formula & method & remark & result \\
\hline
Ru/Co(0001) (single adatom, 1.5% biaxial tensile strain) & r2SCAN+rVV10 & not checked against measurements & surface migration energy by the hopping mechanism, easiest direction 0.072 eV \\
single Cu adatom on Ru(0001) with W in a quarter of its top layer & RPBE & not checked against measurements; the added element's arrangement is assumed & surface migration energy by the hopping mechanism, easiest direction 0.128 eV \\
isolated W adatom on the clean p(2×2) buckled-dimer Si(100) surface & HSE06//r2SCAN+rVV10 & the same calculation in r2SCAN+rVV10 missed its lab check on barriers; it lies within the top layers, so is no ordinary adatom; assumes that the spin changes freely along the path & surface migration energy by the hopping mechanism, easiest direction 1.664 eV \\
lone Cu adatom on two epitaxial Pt monolayers strained to the in-plane lattice of the underlying Ir(111) & RPBE & not checked against measurements; the added element's arrangement is assumed & surface migration energy by the hopping mechanism, easiest direction 0.135 eV \\
single Rh adatom on diamond(111), with one H on each top C atom & r2SCAN+rVV10 & this method missed its lab check on barriers; it has partly or wholly broken a bond of the surface & surface migration energy by the hopping mechanism, easiest direction 1.300 eV \\
a single Cu adatom on Ta(110) with Ag in a quarter of its top layer & RPBE & not checked against measurements; the added element's arrangement is assumed & surface migration energy by the hopping mechanism, easiest direction 0.599 eV; barrier for replacement of a surface-layer atom by the adatom (exchange process) 0.639 eV \\
individual iridium atom adsorbed on the (110) surface of molybdenum under an equibiaxial compressive strain of 3% & r2SCAN+rVV10 & not checked against measurements & surface migration energy by the hopping mechanism, easiest direction 0.837 eV \\
single Ru adatom on Cu(111) with Bi in a quarter of its top layer & RPBE & not checked against measurements; the adatom is metastable, as it's lower once it enters or rearranges the surface; the saddle is unconfirmed; functionals disagree on its spin; the added element's arrangement is assumed & surface migration energy by the hopping mechanism, easiest direction 0.564 eV \\
single Ru adatom on W(110) with Cu in a quarter of its top layer & RPBE & not checked against measurements; the added element's arrangement is assumed & surface migration energy by the hopping mechanism, easiest direction 1.278 eV; barrier for replacement of a surface-layer atom by the adatom (exchange process) 1.039 eV \\
single W adatom on monolayer h-BN & rev-vdW-DF2 & the same calculation in r2SCAN+rVV10 missed its lab check on barriers & surface migration energy by the hopping mechanism, easiest direction 0.008 eV \\
a single W adatom on monolayer MoSe2 & r2SCAN+rVV10 & this method missed its lab check on barriers; the adatom is metastable, as it's lower once it enters or rearranges the surface; it may sink or react before it hops & surface migration energy by the hopping mechanism, easiest direction 0.408 eV \\
single Ru atom adsorbed on Pt(100) & DFT (PBEsol) & the same calculation in r2SCAN+rVV10 missed its lab check on barriers & surface migration energy by the hopping mechanism, easiest direction 1.321 eV; barrier for replacement of a surface-layer atom by the adatom (exchange process) 0.302 eV \\